Simulation summary

bare Mo(110), surface Mo atom (bonded to 10 Mo, and to C of the adsorbate; 0.1 Å above the adsorbate-free surface's top heavy atom; one of 2 alike) beside reacted CO2 (split into O (on Mo) and CO (on Mo)), coverage 0.89 per nm² by r2SCAN ΔSCF on r2SCAN+rVV10 geometries (remark: other products may be lower) => EB(Mo 3d5/2) (EF = 0, calibrated to one experimental line) 227.76 eV, Mo 3d5/2 BE shift from the substrate signal -0.13 eV, ΔBE_initial(Mo 3d5/2) vs. substrate peak -0.11 eV, final-state contribution to the Mo 3d5/2 core-level shift relative to the substrate peak -0.02 eV